First-principles data

- ordered CdHf0.5Zr0.5N2 in Imma, Imma order with 62% unlike pairs: r2SCAN enthalpy of formation -0.8 eV/atom
- AlAu2Mn in Pmmm: HSE06 (remark: doubtful: it includes the strain energy of another functional's geometry) enthalpy of formation -0.4 eV/atom